isolated slab with 8 metal-atom layers built from bulk P21/c ZrO2 in the (110) orientation, bare; LDA on r2SCAN+rVV10 geometries (remark: not checked against measurements); surface energy (mean of both faces): 1.56 J/m²; energy relative to the bulk monoclinic (P21/c) phase: 470.0 meV per cation; magnitude of the difference between its faces' vacuum levels: 0.00 eV
wurtzite AlN in P63mc, N on Al's site, charge -1, spin 1/2, about Cs symmetry, nucleus: Al with 4 N at 1.86 to 1.90 Å, 5.4 Å from the atom with the most spin, mean of 2 alike; PBEsol on HSE06 geometries; quadrupole coupling eQVzz/h of ²⁷Al: 2.09 MHz; net spin on the atom (in its Voronoi cell): 0.001 electrons